Q: What does transition-state theory on rev-vdW-DF2//r2SCAN+rVV10 give for the reaction C8H18O3P* + H2O → OctPO3H2 + OH* at a full inhibitor layer of octylphosphonic acid (bound by OctPO3H2 + OH* → PC8H18O3* + H2O; 4.1 per nm²) on amorphous SiO2 with 4.1 OH/nm² (supercell area 1.45 nm², p_gas = 10 Pa) (remark: r2SCAN+rVV10 missed its lab check on layers' densities and losses; one patch of a glass that a learned potential made; the reference surface relaxed to a lower form; the slab has a lower form)?
A: The Ea for desorption of the gaseous product (Arrhenius, 250 °C) is 1.22 eV and the common logarithm of k_des in s⁻¹ for the volatile product at 250 °C is 10.6.

Task: estimate the transition-state theory on HSE06-D3(BJ)//r2SCAN+rVV10 result for the reaction N-H* + Hf(NEtMe)4 → N-Hf(NEtMe)3* + HNEtMe (Hf(NEtMe)4 = tetrakis(ethylmethylamido)hafnium) on amorphous Si3N4 with 4.3 F and 4.3 NH per nm² (1.16 nm² cell, gas at 10 Pa) (remark: not checked against measurements; its edge-sharing tetrahedra may be unusually reactive; one patch of a glass that a learned potential made; the slab has a lower form; with estimated vibrations).
Answer: Ea for desorption of the gaseous product (Arrhenius, 250 °C) 0.39 eV and common logarithm of k_des in s⁻¹ for the volatile product at 250 °C 9.7

Task: estimate the transition-state theory on HSE06-D3(BJ)//r2SCAN+rVV10 result for the reaction O-H* + SiMe2(nOct)(NMe2) → O-SiMe2(nOct)* + HNMe2 (SiMe2(nOct)(NMe2) = (dimethylamino)dimethyl(octyl)silane) on amorphous HfO2 with 6.7 OH per nm² (2.39 nm² cell, gas at 10 Pa) (remark: not checked against measurements; one patch of a glass that a learned potential made).
Answer: Ea for desorption of the gaseous product (Arrhenius, 250 °C) 0.60 eV and common logarithm of k_des in s⁻¹ for the volatile product at 250 °C 10.5